Calculated properties

| Formula | Space group | Case | Method | Remark | Result |
|---|---|---|---|---|---|
| CdHgSSe(11-20) surface | R3m, #160 | film thickness 6.4 Å | PET-OMat-S (machine-learned potential) | - | surface energy 0.24 J/m2 |
| monoclinic ZrO2 | P21/c | (001) surface, 10.6 Å film | GGA-PBE | doubtful: a label or description may not fit the structure that was computed | ionization energy 7.12 eV |
| Cd$_{3}$Hg$_{2}$S$_{4}$Se | Cm, #8 | neutral S self-interstitial, relative to the pure elements, supercell of 30 atoms | r2SCAN+D4 | doubtful: it includes the strain energy of another functional's geometry | defect formation energy 0.96 eV |
| WMoTe$_{4}$ | Cm, #8 | - | PBE+D3(BJ) | without LO-TO splitting | top optical phonon 278 cm-1 |
| GeSiO4 | I41md | In substituting for Ge, 1 in 6 | GGA-PBE | doubtful: it includes the strain energy of another functional's geometry | substitution energy 2.86 eV |
| Ge$_{4}$Bi$_{3}$SbSe$_{10}$ | Pm, #6 | - | PET-OMat-S (machine-learned potential) | - | volume 28.3 Å³/atom |
| GeSc2SeTe3 | Imm2 | (100) surface, 11.6 Å film | GGA-PBE | - | electron affinity 4.19 eV |
| InGaSSe | R3m, #160 | sheet, thickness 1 layer | PET-OMAD-S+D3(BJ) (machine-learned potential) | - | cleavage energy 0.48 J/m2 |